{"compound": "baddeleyite-type HfO2", "system": "Li–Y complex (Li_i–Y_Hf), charge +1, spin 1/2, about C1 symmetry, nucleus: O with 3 Hf at 2.04 to 2.18 Å, 2.65 Å from the atom with the most spin", "method": "HSE", "remark": "a lower, rearranged state exists", "isotropic ¹⁷O HFCC [MHz]": -14.8, "electron–nuclear dipolar coupling constant T for ¹⁷O (A∥ = A_iso + 2T) [MHz]": -16.1, "quadrupolar coupling constant χ of oxygen-17 [MHz]": -1.69, "asymmetry of the EFG tensor": 0.40, "spin density integrated over the atom's Voronoi cell [electrons]": 0.093, "s-orbital spin population in the atom's PAW sphere [electrons]": 0.003}